Simulation summary

When the adsorbed product of the step O-H* + (O)2Hf(C5H5)(NMe2)* → (O)3Hf(C5H5)* + HNMe2 (earlier: HfCp(NMe2)3 binds at O-H and loses NMe2 as HNMe2, then the grafted group loses NMe2 as HNMe2 to another O-H) on OH-terminated amorphous SiO2 (4.1 OH nm⁻²) (surface coverage 0.69 nm⁻²) is calculated with r2SCAN on r2SCAN+rVV10 geometries (remark: one small patch, and a learned potential made the glass; the surface is metastable, as it has a lower form; the product may have lower forms), the adsorbate-induced VL shift vs. the surface before adsorption is -0.42 eV.
When reacted HI (split into I (on Hf) and H (on O)) on OH-terminated amorphous HfO2 (6.7 OH nm⁻²) (surface coverage 0.84 nm⁻²) is calculated with r2SCAN on r2SCAN+rVV10 geometries (remark: one small patch, and a learned potential made the glass; other products may be lower), the adsorbate-induced VL shift vs. the surface before adsorption is 0.64 eV.